Simulation summary

Task: estimate the rev-vdW-DF2 result for CoAlCl6 (space group C2/c, monoclinic).
Answer: relative energy vs. C2 ordering 0.701 meV atom⁻¹

Task: estimate the TPSS result for YScN2 (space group C2/m) (remark: doubtful: it includes the strain energy of another functional's geometry).
Answer: relative energy vs. C2 ordering -0.272 meV atom⁻¹

Task: estimate the PBE0 result for Ag2Ga2STe3 (space group P1, triclinic) (P1-ordered, unlike-pair fraction 58%) (remark: doubtful: it includes the strain energy of another functional's geometry).
Answer: relative energy vs. C2 ordering 61.50 meV atom⁻¹

Task: estimate the DFT-PBEsol result for SrMoWS6 (space group C2/m).
Answer: relative energy vs. C2 ordering 1.760 meV atom⁻¹

Task: estimate the DFT (r2SCAN) result for SrAg2GeS2Se2 (space group P1, triclinic) (P1-ordered, unlike-pair fraction 50%).
Answer: relative energy vs. C2 ordering 0.504 meV atom⁻¹

Task: estimate the WC result for HgZn2Cd2STe4 (space group P1, triclinic) (P1-ordered, unlike-pair fraction 56%) (remark: doubtful: it includes the strain energy of another functional's geometry).
Answer: relative energy vs. C2 ordering 3.481 meV atom⁻¹

Q: What does DFT (r2SCAN) give for MgCd2Te3 (space group C222, orthorhombic) (C222-ordered, unlike-pair fraction 27%)?
A: The relative energy vs. C2 ordering is -0.006 meV atom⁻¹.

Task: estimate the hybrid DFT (HSE06) result for Hg2Sn2AsSb3 (space group Cm, monoclinic) (remark: doubtful: it includes the strain energy of another functional's geometry).
Answer: relative energy vs. C2 ordering 36.54 meV atom⁻¹

Q: What does hybrid DFT (HSE06) give for Cu2CdSnS2Se2 (space group P1, triclinic) (P1-ordered, unlike-pair fraction 50%) (remark: doubtful: it includes the strain energy of another functional's geometry)?
A: The relative energy vs. C2 ordering is 20.90 meV atom⁻¹.

Task: estimate the TM result for KAlSeS (space group P-1, triclinic) (P-1-ordered, unlike-pair fraction 43%) (remark: doubtful: it includes the strain energy of another functional's geometry).
Answer: relative energy vs. C2 ordering -0.831 meV atom⁻¹

Task: estimate the PBEsol+D3(BJ) result for Be2Si2P3As (space group P1, triclinic) (P1-ordered, unlike-pair fraction 58%) (remark: doubtful: it includes the strain energy of another functional's geometry).
Answer: relative energy vs. C2 ordering 38.37 meV atom⁻¹

Task: estimate the hybrid DFT (HSE06) result for Ag2HgGeSe2Te2 (space group P1, triclinic) (P1-ordered, unlike-pair fraction 50%) (remark: doubtful: it includes the strain energy of another functional's geometry).
Answer: relative energy vs. C2 ordering 61.64 meV atom⁻¹